Computed values

| formula | space group | system | functional | remark | result |
|---|---|---|---|---|---|
| NiAl (nickel monoaluminide) | #221 | Cl on one Ni site paired with O displaced from the center of a second, vacant Ni site, CsCl structure, 108-atom host supercell | RPBE on rescaled r²SCAN geometries | not checked against measurements; may include binding to the vacancy beside O; the two sharing one site, which wasn't tried, may be lower; the interaction reaches far, so further shells and periodic images may matter | binding energy (of the most stable configuration found, positive if they attract) 0.571 eV |
| Cu | Fm-3m | Mn-Mn pair (Mn on Cu's site), 108-site supercell | r2SCAN | this method missed its lab check on indium's pairs in Cu and Ag | binding energy (of the most stable configuration found, positive if they attract) 0.040 eV |
| Rh (rhodium metal) | #225 | H_i-N_i defect pair, pair at 2.80 Å in a cell of 108 lattice sites, bridged by 2 host atoms, 6 Rh in the first shell of H, 6 in that of N | RPBE on rescaled r²SCAN geometries | not checked against measurements | binding energy (positive if they attract) -0.031 eV |
| Ir | Fm-3m | Cu-N pair (Cu on Ir's site and interstitial N), 108-site supercell, 4.25 Å apart, sharing 1 host neighbour, N beside 4 Ir | RPBE on rescaled r²SCAN geometries | not checked against measurements | binding energy (positive if they attract) 0.049 eV |
| single Nb atom on free-standing monolayer 1H-MoSe₂ with a V_MoSe3 vacancy complex (one Mo and three neighbouring Se, cut from the upper face) | - | - | HSE06+rVV10 on r²SCAN+rVV10 geometries | the same calculation in r2SCAN+rVV10 missed its lab check | binding energy (at its deepest site, against the free atom, positive if bound) 8.06 eV; energy relative to the free atom (at the transition state for passing through) -7.90 eV; energy relative to an adatom on the pristine sheet (at its deepest site) -5.79 eV; energy relative to an adatom on the pristine sheet (at the transition state for passing through) -5.63 eV |
| one Pt atom on free-standing pristine monolayer 1H-MoS2, at 6% biaxial tension | - | - | HSE06+rVV10 on r²SCAN+rVV10 geometries | the same calculation in r2SCAN+rVV10 missed its lab check | binding energy (at its deepest site, against the free atom, positive if bound) 3.29 eV; energy relative to the free atom (at the transition state for passing through) -2.51 eV |
| Ru | P63/mmc | B-C pair (interstitial B and interstitial C), 96-site supercell, 4.28 Å apart, sharing no host neighbours, B beside 6 Ru, C beside 6 Ru | RPBE on rescaled r²SCAN geometries | not checked against measurements; may not be converged with the cell's size | binding energy (positive if they attract) 0.050 eV |
| one H atom on free-standing graphene with a divacancy whose 4 rim atoms are replaced by N and O in turn | - | - | HSE06-D3(BJ) on r²SCAN+rVV10 geometries | barely checked against measurements | binding energy (at its deepest site, against the free atom, positive if bound) 3.17 eV; energy relative to ½ H2 (at its deepest site) -0.91 eV; energy relative to an adatom on the pristine sheet (at its deepest site) -2.39 eV |
| Mo (molybdenum) | #229 | interstitial-substitutional C-F pair, with F replacing Mo and displaced from the ideal lattice site,, 108-site cell, pair separation 2.62 Å, no common host neighbours, C with 5 and F with 4 Mo neighbours | PBEsol on rescaled r²SCAN geometries | not checked against measurements; may include binding to the vacancy beside F; the interaction reaches far, so further shells and periodic images may matter | binding energy (positive if they attract) 0.244 eV |
| Al (aluminum) | #225 | substitutional-interstitial Mn-O pair (Mn on the Al site), cell with 108 lattice sites, defect–defect distance 3.41 Å, 2 bridging host atoms, O 4-fold coordinated to Al | PBEsol on rescaled r²SCAN geometries | not checked against measurements; may not be converged with the k-mesh | binding energy (positive if they attract) -0.002 eV |
| one Cl atom on a free-standing trigonal-prismatic (1H) MoS₂ monolayer with one missing S in each face at the closest possible spacing | - | - | r²SCAN+rVV10 | barely checked against measurements | binding energy (at its deepest site, against the free atom, positive if bound) 3.75 eV; energy relative to ½ Cl2 (at its deepest site) -2.46 eV; energy relative to an adatom on the pristine sheet (at its deepest site) -2.92 eV |
| one Nb atom on free-standing monolayer 1H-MoTe2 with O in place of one Te of the upper face | - | - | rev-vdW-DF2 on r²SCAN+rVV10 geometries | the same calculation in r2SCAN+rVV10 missed its lab check | binding energy (at its deepest site, against the free atom, positive if bound) 5.68 eV; energy relative to an adatom on the pristine sheet (at its deepest site) -3.29 eV |
| one O atom on free-standing graphene with a four-atom hole (one C and its three neighbours) | - | - | rev-vdW-DF2 on r²SCAN+rVV10 geometries | barely checked against measurements; a lower site may be missing | binding energy (at its deepest site, against the free atom, positive if bound) 7.39 eV; energy relative to ½ O2 (at its deepest site) -4.32 eV; energy relative to an adatom on the pristine sheet (at its deepest site) -5.21 eV |
| one Mg atom on free-standing monolayer 1T-SnS2 with one S vacancy in the upper face | - | - | r²SCAN+rVV10 | this method missed its lab check; a lower state that displaces an atom of the sheet isn't counted | binding energy (at its deepest site, against the free atom, positive if bound) 3.00 eV; energy relative to bulk Mg (at its deepest site) -1.19 eV; energy relative to an adatom on the pristine sheet (at its deepest site) -0.65 eV |
| one Cs atom on free-standing monolayer 1T-HfSe2 with two Se vacancies, one in each face and as close as they can be | - | - | HSE06+rVV10 on r²SCAN+rVV10 geometries | the same calculation in r2SCAN+rVV10 missed its lab check; the empty opening is metastable | binding energy (at its deepest site, against the free atom, positive if bound) 2.73 eV; energy relative to the free atom (at the transition state for passing through) 0.27 eV; energy relative to an adatom on the pristine sheet (at its deepest site) 0.07 eV; energy relative to an adatom on the pristine sheet (at the transition state for passing through) 3.07 eV |
| one Br atom on free-standing graphene with a divacancy whose 4 rim atoms are replaced by N and O in turn | - | - | HSE06-D3(BJ) on r²SCAN+rVV10 geometries | barely checked against measurements | binding energy (at its deepest site, against the free atom, positive if bound) 0.94 eV; energy relative to ½ Br2 (at its deepest site) 0.21 eV; energy relative to an adatom on the pristine sheet (at its deepest site) -0.35 eV |